compound; symmetry; system; theory; result; expt.
BaNi2Sn; P63/mmc; -; DFT-r2SCAN; volume 23 Å3/atom; -
ThPbI₆; P3̄1c; -; DFT-HSE06; computed band gap 2.9 eV; -
ThSb; Pm-3m; -; r²SCAN+rVV10; enthalpy of formation -0.9 eV atom⁻¹; -
Cd2GeSe4; I-4; -; r²SCAN+rVV10; static relative permittivity 10; -
VO₂F; Pna2₁; -; r²SCAN+rVV10; enthalpy of formation -2.7 eV atom⁻¹; -
Bi₂NiSe; R3̄m; -; PBEsol, from the Fermi surface; mean plasma energy ħω_p 3.35 eV; -
AgHoPF; P4/nmm; temperature: 300, doping: 20; a relaxation time of 10 fs in r²SCAN with spin-orbit coupling; "n-type PF_max (300 K, τ = 10 fs) 2.3 μW/(cm K²); maximum p-type power factor at 300 K (τ = 10 fs) 11.0 μW/(cm K²)"; -
NaN₃; I4/mcm; -; DFT-PBEsol; "high-frequency dielectric constant ε_∞ 2.85; lowest optical phonon frequency at Γ 115 1/cm; top of the phonon spectrum at Γ with the LO–TO correction applied 2178 1/cm; inverse effective dielectric constant (1/ε_∞ − 1/ε_0) 0.223"; NaN3 (R-3m): electronic permittivity = 2.2